Computed values

At the r²SCAN+rVV10 level, Ni₂Si(001) [Pnma]/MgCu₂(100) [Fd3̄m] shows a work of separation of 3.42 J/m2, a minimum distance across the interface d_min of 2.34 Å and a work function difference (Ni₂Si minus MgCu₂) of 0.493 eV.